First-principles data

At the PET-OMat-S (machine-learned potential) level, HfZrCu2Si4 (space group P4mm) (-2% biaxial strain in the (001) plane) shows a ΔE vs. the undeformed cell of 9.807 meV per atom and a ⟨σ$_{∥}$⟩ (tension positive) of -5.033 GPa. According to GGA-PBEsol, argutite (germania) (+2% uniaxial strain parallel to [100]) has a ΔE vs. the undeformed cell of 1.915 meV per atom and a uniaxial stress (tension positive) of 3.649 GPa. According to GGA-PBEsol, trigonal ordered CdS$_{0.25}$Se$_{0.25}$Te$_{0.5}$ (space group P3m1, #156) (uniaxial [0001] strain of +2%, laterally clamped) has a ΔE vs. the undeformed cell of 2.401 meV per atom and a uniaxial stress (tension positive) of 1.457 GPa. At the GGA-PBEsol level, indium phosphide (ε$_{biax}$ = -3% in the (001) plane) shows a ΔE vs. the undeformed cell of 14.29 meV per atom and a ⟨σ$_{∥}$⟩ (tension positive) of -2.957 GPa. At the PET-OMat-S+D3(BJ) (machine-learned potential) level, triclinic In$_{3}$As$_{2}$Sb (space group P1, #1) (ε$_{biax}$ = +0.75% in the (010) plane) shows a ΔE vs. the undeformed cell of 0.941 meV per atom and a ⟨σ$_{∥}$⟩ (tension positive) of 0.659 GPa. At the MACE-MPA-0 (machine-learned potential) level, B2 CoAl (space group Pm-3m) (-1% uniaxial strain along [111]) shows a ΔE vs. the undeformed cell of 1.258 meV per atom and a uniaxial stress (tension positive) of -3.534 GPa. At the SevenNet-l3i5 (machine-learned potential) level, trigonal BaSr$_{2}$O$_{3}$ (space group P-3m1, #164) (-1% uniaxial strain parallel to [0001]) shows a ΔE vs. the undeformed cell of 0.698 meV per atom and a uniaxial stress (tension positive) of -1.160 GPa. According to GGA-PBE, tetragonal PbTiO3 (space group P4mm) (-1.2% uniaxial strain along [100]) has a ΔE vs. the undeformed cell of 0.730 meV per atom and a uniaxial stress (tension positive) of -1.417 GPa.